Calculated properties

otherwise H-covered Si(110), band of the bend of SiH bonded to Ge and two Si (2 modes per cell) at the reacting site before the step GeH3* → GeH* + H2(g) (at two bonded surface atoms (Ge-GeH3 and Ge-H)), 1.3 nm² cell
functional: PBEsol
harmonic wavenumber (intensity-weighted mean): 590 cm-1

clean Si0.75Ge0.25(001)-2×1, band of the symmetric Ge-H stretch of GeH3 bonded to Si (one mode per cell) at the reacting site after the step GeH4(g) → GeH3* + H* (at the two atoms of one dimer (bare Si and bare Si)), 2.4 nm² cell
functional: PBEsol
remark: the product may have lower forms
harmonic wavenumber: 2055 cm-1

magnesium monoxide, boron-fluorine pair (B_{Mg}–F_{O}), charge +1, Cs symmetry, local vibrational mode: the 2nd highest of 3
functional: RPBE at r²SCAN's lattice
remark: its lab check passed, but had no case like this
harmonic wavenumber: 734 cm-1

a-SiO2 surface at a coverage of 4.1 OH/nm², band of the Si-O stretch of OH bonded to Si (mixed with the motion of the slab's own bonds; one mode per cell) at the reacting site after the step O-H* + (O)2HfCl2* → (O)3HfCl* + HCl (earlier: HfCl4 binds at O-H and loses Cl as HCl, then the grafted group loses Cl as HCl to another O-H), 1.5 nm² cell
functional: PBEsol
remark: such values missed their lab check in r2SCAN+rVV10; one small patch, and a learned potential made the glass; the product may have lower forms
harmonic wavenumber: 937 cm-1